{"formula": "trigonal AlAsO4", "sg": "P3_121, #152", "xc": "r2SCAN+rVV10", "shear modulus [GPa]": 27, "Young's modulus [GPa]": 65}
{"formula": "rhombohedral CdGaPS", "sg": "R3m, #160", "xc": "DFT-r2SCAN", "magnetic moment [μB per atom]": 0.00}